Compound	Symmetry	Functional	Result
Cu2Sr2O5	Pna21, #33	r²SCAN+U+rVV10	ΔH_f -1.79 eV per atom
ordered BeGe0.5Si0.5P2	I-4, #82	HSE06 hybrid DFT	calculated band-gap energy 1.57 eV